{"compound": "lithium manganese oxide", "space_group": "No. 166", "measured": "LiMn2O4 (Fd-3m): density 4.32 g/cm³", "method": "r2SCAN+U", "D_calc [g cm⁻³]": 4.19, "decomposition energy ΔEd (compound minus competing phases) [meV/atom]": 37, "Fermi-level density of states [per eV per atom]": 0.07}